CuV2O6 [P-1, no. 2], (110) face, 6.4 Å film by HSE06 -> electron affinity 5.30 eV
CdPbAs2 [I-42d], neutral Cd vacancy, 32-atom cell by r2SCAN -> mean outward shift of the defect site's first shell of neighbours -0.360 Å, largest shift of a host atom 0.373 Å
Hf2NbAg [P4/mmm, no. 123] by r2SCAN -> volume 19.7 Å³/atom
SrAs2S4 [P1, no. 1] by r2SCAN -> shear modulus (Hill average) 9.45 GPa, Young's modulus (Hill average) 24.83 GPa, Poisson's ratio (Hill average) 0.314, longitudinal speed of sound in a polycrystal 3.255 km/s, transverse speed of sound in a polycrystal 1.696 km/s, elastic Debye temperature 189.7 K
Ag3AsO4 [P-43n, no. 218], Zn replacing Ag (Zn_Ag), 1 in 12 by LDA -> density of states within about 0.4 eV of the Fermi level 0.054 states/eV per atom
ordered Ga0.4Al0.6P [C2, no. 5], (100) face, 8.6 Å film by GLLB-SC -> calculated smallest direct gap 1.784 eV
Ni3B [I-4], (110) surface, 11.8 Å film by SOGGA -> work function 5.01 eV
CsHg2TlSe4 [I222, no. 23] by LAK -> energy of formation -0.45 eV/atom
Mo4C3Si [Pmm2, no. 25] by r2SCAN -> lattice constant a 2.973 Å, lattice constant b 5.950 Å, lattice constant c 5.217 Å
RhNi3 [Pm-3m, no. 221], (111) face, 8.2 Å film by LDA -> spin polarisation near the Fermi level -41.02 %, largest spin moment on one atom 0.683 μB
SrCo2Ga5 [Immm, no. 71] by LDA -> density of states within about 0.4 eV of the Fermi level 0.603 states/eV per atom
LaYIrGa [Amm2, no. 38], (010) face, 8.3 Å film by HSE06 -> work function 2.68 eV
CrB-type ScSi by PBEsol -> density of states within about 0.2 eV of the Fermi level 0.521 states/eV per atom, mean Fermi velocity 4.299 10⁵ m/s
TaTi5 [P6/mmm, no. 191] by PET-OMat-S (machine-learned potential) -> energy of formation 0.03 eV/atom
SnSb3 [Pmm2, no. 25] by LDA -> density of states within about 0.4 eV of the Fermi level 0.446 states/eV per atom
Sc4PtZn2Ga [R-3m, no. 166], neutral Zn on the Pt site (Zn_Pt), 32-atom cell, from the pure elements by PET-OMAD-S (machine-learned potential) -> defect formation energy 1.80 eV